{"formula": "Cu12Ga3Ge", "sg": "P4/mmm", "case": "(114) facet", "xc": "BEEF-vdW, on RPBE's structures", "remark": "relaxed again to a volume 8% larger than its try's", "COOH adsorption energy (BEEF-vdW) [eV]": -0.15, "BEEF-vdW adsorption energy difference (COOH minus HCOO) [eV]": 0.74, "HCOO adsorption energy (BEEF-vdW) [eV]": -0.89}
{"formula": "Ag2Au8In", "sg": "C2/m", "case": "(51-1) facet, slab: large", "xc": "BEEF-vdW, on RPBE's structures", "COOH adsorption energy (BEEF-vdW) [eV]": 0.01, "HCOO adsorption energy (BEEF-vdW) [eV]": -0.57, "BEEF-vdW adsorption energy difference (COOH minus HCOO) [eV]": 0.58}